{"formula": "InGaZnO4 in a low-density amorphous state at 5.24 g/cm³", "case": "O atom (bonded to 1 In and 2 Ga; 3.15 Å from the defect) at an O vacancy holding one H (charge -1; as H on metal; the missing O was bonded to 2 Ga and 2 Zn; nearest metals Ga at 1.8 Å, Zn at 2.5 Å, Ga at 2.9 Å, In at 3.3 Å and Zn at 3.5 Å)", "xc": "HSE06 on r2SCAN geometries", "remark": "such values missed their lab check; a learned potential made the glass; it may ionize in a larger cell; metals trap two of the electrons, and in HSE06 such forms are almost never as stable as charge +1; includes a lasting rearrangement of the glass", "quadrupole coupling C_Q of ¹⁷O [MHz]": 5.39}